Q: What does HSE06 give for MgAl2Te4 (space group #82)?
A: The magnetic moment is 0.00 μB/atom.

Q: What does r2SCAN give for Li2Ti4O9(10-14) (space group #165)?
A: The E_vac − E_VBM is 7.50 eV.

Q: What does HSE06 give for Cu2ZnSiTeS3 (space group Cm)?
A: The computed band-gap energy is 1.88 eV.

Q: What does perturbation theory (r2SCAN) give for PbIn2S4 (space group #62)?
A: The ion-clamped dielectric constant passed to AMSET is 9.2.

Q: What does r2SCAN give for Sc2Cu2Zn15 (space group #166)?
A: The formation energy is -0.20 eV per atom.

Q: What does r2SCAN give for Sc2TaB6 (space group #191)?
A: The D_calc is 6.44 g/cc, the cohesive energy is 6.83 eV per atom and the DOS at the Fermi level is 0.167 per eV per atom.

Task: estimate the r2SCAN result for Ca4RhIn (space group #2) (spin polarisation off).
Answer: G-modulus 9.7 GPa and Young's modulus 26.4 GPa

Q: What does r2SCAN give for PaCo12B6 (space group #166)?
A: The mean atomic volume is 9.7 Å^3/atom.

Task: estimate the r2SCAN result for Zn4Al2O7 (space group #194).
Answer: magnetic moment 0.00 μB/atom

Task: estimate the rev-vdW-DF2 result for NbWSe4 (space group Pmmn).
Answer: magnetic moment 0.00 μB/atom

Task: estimate the r2SCAN result for Ag2CdGeTe2Se2 (space group C2).
Answer: mean atomic volume 29.3 Å^3/atom

Task: estimate the r2SCAN result for orthorhombic calcium metagermanate perovskite.
Answer: D_calc 5.15 g/cc, energy relative to the most stable decomposition products 65 meV atom⁻¹ and cohesive energy 5.37 eV per atom
In the lab, it shows a density of 5.17 g/cm³ (perovskite).

Task: estimate the Boltzmann equation in r2SCAN+U result for ilmenite NiTiO3 (space group R-3) (remark: without scattering by spins).
Answer: lattice thermal conductivity anisotropy κ_max/κ_min at 300 K (r2SCAN+U, BTE) 1.05, r2SCAN+U BTE phonon thermal conductivity κph in the direction of poorest heat conduction at 300 K 12.00 W/m-K, orientation-averaged phonon thermal conductivity at T = 300 K from r²SCAN+U Boltzmann transport calculations 12.19 W/m-K and κl,avg at T = 300 K and grain size d = 20 nm from r²SCAN+U 4.3 W/m-K

Q: What does PBEsol give for Ru3Ge7(110) (space group #229)?
A: The γ_surf is 1.44 J/m^2.

Q: What does HSE06 give for KSrLaWO6 (space group #134)?
A: The computed minimum direct band gap is 4.06 eV, the computed fundamental gap including spin–orbit effects is 4.04 eV, the D_calc is 6.01 g/cc and the energy relative to the most stable decomposition products is 65 meV atom⁻¹.

Task: estimate the r2SCAN result for margarosanite (Ca2PbSi3O9).
Answer: magnetic moment 0.00 μB/atom